First-principles data

According to optB88-vdW on rev-vdW-DF2 geometries, an ordered monolayer of the carboxylic acid C9H18O2 (R-COOH → RCOO* + ½ H2, R = octyl) on pristine (111) facet of Ir (packing density 5.24 molecules/nm², 1 per supercell) (remark: this kind of calculation missed its lab check; such changes were mostly too negative; noisy by about 0.05 eV) has a work function difference (coated minus uncoated) of -2.22 eV.
According to PBE0-D3(BJ)/SMD//B3LYP-D4, aqueous Si-O scission with HF as the etching species (SiH(GeH₃)₂-OH cluster for SiGe) (plus 3 explicit H2O, etchant conc. 1 M, proceeding associatively) (remark: this method missed its lab check) has a Gibbs energy change ΔG for forming the prereaction complex from the separated reactants at 25 °C of 13.9 kJ mol⁻¹, a free energy of activation from the separated reactants to the first transition state at 25 °C (Si–F bond formation with 2 hydrogen transfers) of 57.1 kJ mol⁻¹, a ΔGIM relative to the sum of the isolated reactants (adduct intermediate, T = 25 °C) of 51.8 kJ mol⁻¹, a Gibbs free energy of TS2 (Si–O bond cleavage with 2 H transfers) relative to the separated reactants at 25 °C of 56.5 kJ mol⁻¹ and a relative free energy of the product complex (PC) at 25 °C, with the sum of the isolated reactants set to zero of 16.2 kJ mol⁻¹.
According to r2SCAN+rVV10 with HSE06 band edges, Pb-site Ca in galena (lead sulfide) (remark: this method missed its lab check) has an only stable charge state q of 0.00 e.
At the r2SCAN ΔSCF level, Mo-site Ta neighboring S-site O in molybdenite (molybdenum disulfide) in P6₃/mmc (2H polytype, at the measured lattice, charge -1, atom: O with 1 Ta at 2.06 Å and 2 Mo at 2.08 Å, part of the defect) (remark: such values missed their lab check) shows an O 1s BE shift referenced to the oxygen-on-sulfur defect with charge 0 of -0.51 eV, an initial-state term of ΔEB(O 1s) (reference: O on the S site, defect charge 0) of -0.66 eV and an O 1s XPS shift due to final-state effects (referenced to oxygen substituting for sulfur in the 0 charge state) of 0.15 eV.
According to r2SCAN with half a core hole, an O atom (neighbours Ga at 1.91 Å (which has 5 O), Ga at 1.93 Å (4 O), In at 2.21 Å (6 O), In at 2.35 Å (5 O); 2.06 Å from the defect) at an O vacancy (charge +2; the missing O was bonded to 1 In and 2 Ga; nearest metals In at 1.9 Å, Ga at 2.0 Å, Ga at 2.1 Å, In at 3.3 Å and In at 3.4 Å) in amorphous indium-gallium oxide (1:2 In:Ga) (spectral broadening 1 eV, measured ZnO peak used as the energy calibration standard) (remark: not checked against measurements; a learned potential made the glass; includes a lasting rearrangement of the glass) has a σ_peak (O K-edge absorption, 1st of 2 peaks) of 1.16 Mb and an O K-edge XAS peak cross-section (peak 2 of 2) of 1.07 Mb.
According to ωB97M-V//ωB97X-D3(BJ), the gas-phase ion-pair formation e⁻ + Sb(SiMe3)Cl2 → Sb(SiMe3)Cl⁺ (rearranged) + Cl⁻ + e⁻ (remark: not checked against measurements) has a thermochemical reaction threshold ΔE(0 K) of 6.99 eV.
According to ωB97M-V/SMD//B3LYP-D4, aqueous Sc-O scission with H₃PO₄ as the etching species (Sc(OH)₂(H₂O)-OSc(OH)₂(H₂O) cluster for Sc₂O₃) (explicit solvation by 3 further H2O, 1 mol dm⁻³ etchant, mechanism in which the metal first coordinates the new ligand) (remark: this method missed its lab check; includes the metal's uptake of water; the metal may hold too few waters; forms with a further bridge, which can be much lower, were left out) has a relative Gibbs energy of TS1 (Sc-O formation, 25 °C, separated reactants taken as zero) of -104.9 kJ mol⁻¹, a free-energy change from the separated reactants to the second transition state (Sc–O bond scission accompanied by hydrogen transfer) at 25 °C of -115.8 kJ mol⁻¹ and a relative free energy of the product complex (PC) at 25 °C, with the sum of the isolated reactants set to zero of -116.4 kJ mol⁻¹.
At the transition-state theory with Eckart tunneling on PBE0-D3(BJ)//ωB97X-D3(BJ) level, the homogeneous gas-phase conversion of TaBr₅ to Ta(N(CH₃)₂)Br₄ by ligand exchange with Al(N(CH₃)₂)3 releasing Al(N(CH₃)₂)2Br (remark: not checked against measurements; in ωB97M-V at 300 °C it's limited by collisions, so only an upper bound; overstated, as the saddle lies below the reactants) shows a log10 rate constant (cm3 molecule-1 s-1, 100 °C, high-P limit) of -9.7, a log10 rate constant (cm3 molecule-1 s-1, 200 °C, high-P limit) of -9.7, a log10 rate constant (cm3 molecule-1 s-1, 300 °C, high-P limit) of -9.6 and a log10 rate constant (cm3 molecule-1 s-1, 400 °C, high-P limit) of -9.9.